formula, space group, system, functional, remark, result
InGa4AlN6, P3m1, "neutral Ga vacancy (site 2 of 4), 36-atom cell", PBE, -, total spin moment per cell 3.001 Bohr magnetons; maximum local spin moment 0.485 Bohr magnetons
rutile-type silicon(IV) oxide, -, "N_O, with 6.25% nitrogen", LDA, -, total spin moment per cell 0.999 Bohr magnetons
GeHf5N8, "Pm, no. 6", "Vac_N⁰ (site 4 of 8), calculated in a cell of 28 atoms", PBE, doubtful, total spin moment per cell 0.333 Bohr magnetons; maximum local spin moment 0.087 Bohr magnetons
Al2PSb, Pmm2, "Pb substituting for Al (next to 3 P and 1 Sb), 1 in 12", r2SCAN, doubtful, total spin moment per cell 0.309 Bohr magnetons; maximum local spin moment 0.035 Bohr magnetons